Computed values

At the DD-PBE0 on HSE06 geometries level, the tungsten–magnesium complex (W_{Hf}–Mg_{Hf}) in monoclinic HfO2 (P21/c) (defect charge +1, electron spin 1/2, point symmetry ~C1) (remark: this charge is never the stable one) shows a combined contribution of all hafnium atoms to the net spin magnetisation of -0.02 electrons, a combined contribution of all magnesium atoms to the net spin magnetisation of 0.00 electrons, a combined contribution of all oxygen atoms to the net spin magnetisation of 1.03 electrons and a combined contribution of all tungsten atoms to the net spin magnetisation of 0.00 electrons.